Calculated properties

ordered CdSe0.2Te0.8 [No. 160], -2.4% biaxial strain in the (0001) plane by bond-order (force field) → strain energy Es 8.617 meV/atom, avg. in-plane stress (+ = tension) -1.727 GPa
TaNbO5 [No. 25], +1.2% shear strain between [100] and [010] by DFT (LDA) → strain energy Es 0.090 meV/atom, τ 0.178 GPa
wurtzite gallium phosphide [No. 186], +1.6% uniaxial strain along [11-20] by GFN1-xTB (tight binding) → strain energy Es 1.817 meV/atom, uniaxial stress (+ tensile, − compressive) 1.605 GPa
hcp copper [No. 194], +3% uniaxial strain along [11-20], other dimensions held by GFN1-xTB (tight binding) → strain energy Es 3.791 meV/atom, uniaxial stress (+ tensile, − compressive) 2.595 GPa
RuRh3Co2 [No. 12], -1.2% biaxial strain in the (001) plane by DFT (PBEsol) (remark: doubtful) → strain energy Es 7.394 meV/atom
Si4Ge3C [No. 215], +3% biaxial strain in the (111) plane by PET-OMat-S (machine-learned potential) → strain energy Es 19.92 meV/atom, avg. in-plane stress (+ = tension) 5.618 GPa
α-gallium phosphate, +1.5% shear strain between [1-100] and [0001] by MACE-MPA-0+D3(BJ) (machine-learned potential) → strain energy Es 0.347 meV/atom, τ 0.572 GPa
In2Ga2P3As [R3m], -3% biaxial strain in the (0001) plane by DFT (PBEsol) → strain energy Es 21.07 meV/atom, avg. in-plane stress (+ = tension) -4.895 GPa
MoCr2Si6 [No. 21], +1% biaxial strain in the (001) plane, other dimensions held by DFT (PBE) → strain energy Es 3.416 meV/atom, avg. in-plane stress (+ = tension) 4.398 GPa
MgSnSeTe [No. 123], -0.75% uniaxial strain along [110] by DFT (PBE) → strain energy Es 0.574 meV/atom, uniaxial stress (+ tensile, − compressive) -0.806 GPa
GaAl2Sb3 [P3m1], -2.4% uniaxial strain along [0001] by DFT (PBE) → strain energy Es 4.941 meV/atom, uniaxial stress (+ tensile, − compressive) -2.147 GPa
potassium nitrate phase IV, +3% biaxial strain in the (001) plane by PET-OMAD-S (machine-learned potential) → strain energy Es 2.287 meV/atom, avg. in-plane stress (+ = tension) 0.733 GPa
PbCdTe2 [No. 166], +1% biaxial strain in the (0001) plane, other dimensions held by PET-OMat-S (machine-learned potential) → strain energy Es 1.832 meV/atom, avg. in-plane stress (+ = tension) 0.902 GPa
w-boron nitride, -3% uniaxial strain along [11-20], other dimensions held by PBE+D3 → strain energy Es 16.57 meV/atom, uniaxial stress (+ tensile, − compressive) -30.77 GPa
ordered Mg0.5Zn0.5F2 [No. 65], -0.75% biaxial strain in the (001) plane by revPBE → strain energy Es 0.607 meV/atom, avg. in-plane stress (+ = tension) -1.094 GPa
ordered NbMoSe2.5S0.5 [No. 6], +0.8% biaxial strain in the (001) plane by PET-OMAD-S (machine-learned potential) → strain energy Es 0.960 meV/atom, avg. in-plane stress (+ = tension) 1.037 GPa
Ba2HgZnO4 [P4/mmm], +2% biaxial strain in the (001) plane, other dimensions held by PBE+D3 → strain energy Es 7.957 meV/atom, avg. in-plane stress (+ = tension) 3.198 GPa
Pb3S2Se [No. 164], -1% biaxial strain in the (0001) plane by DFT (PBEsol) → strain energy Es 1.391 meV/atom, avg. in-plane stress (+ = tension) -0.811 GPa
ordered Cd0.5Zn0.5Te [No. 160], +1% biaxial strain in the (0001) plane by PET-OMat-S (machine-learned potential) → strain energy Es 1.468 meV/atom, avg. in-plane stress (+ = tension) 0.709 GPa
SiO2 (silica) [No. 180], -2% uniaxial strain along [11-20] by Vashishta (force field) → strain energy Es 1.139 meV/atom, uniaxial stress (+ tensile, − compressive) -1.358 GPa
PtPd2NiSi4 [No. 6], -0.75% biaxial strain in the (001) plane by SevenNet-l3i5 (machine-learned potential) → strain energy Es 0.791 meV/atom, avg. in-plane stress (+ = tension) -1.147 GPa
AlN (aluminum nitride), -4.5% biaxial strain in the (11-20) plane, other dimensions held by MEAM (force field) → strain energy Es 73.67 meV/atom, avg. in-plane stress (+ = tension) -27.49 GPa
bct Sn [I4/mmm], +2.4% biaxial strain in the (110) plane, other dimensions held by DFT (PBEsol) (remark: doubtful) → strain energy Es 10.86 meV/atom
ZrTiO4 [I-4m2], +1% biaxial strain in the (001) plane by PET-OMat-S (machine-learned potential) → strain energy Es 2.123 meV/atom, avg. in-plane stress (+ = tension) 2.575 GPa